Calculations on cubic Co$_3$Ni (Pm$\bar{3}$m, cubic) with r2SCAN yield a C12 of 190.4 GPa, a C44 of 168.3 GPa, a largest local magnetic moment (spin contribution) of 1.933 μ_B, a Poisson's ratio from the Hill-averaged bulk and shear moduli of 0.314, a longitudinal sound speed in the polycrystalline material of 6.053 km s⁻¹ and an isotropic aggregate V$_S$ of 3.152 km s⁻¹.
Calculations on orthorhombic W$_2$Ta (Fmmm, orthorhombic) ((001) biaxial strain, ε = -0.75%) with LDA yield a theoretical VBM–CBM gap of 0.0 eV.
With PBEsol, we obtain for orthorhombic SnGe$_4$Si (Imm2, orthorhombic) ((001) biaxial strain, ε = +1%) a cell volume per atom of 25 A^3/atom.
Calculations on HfPtS2Se2 (Pm) with PBE+D3(BJ) yield a wavenumber of the lowest-lying optical phonon at the Brillouin zone centre (negative if imaginary) of 75.29 cm^-1.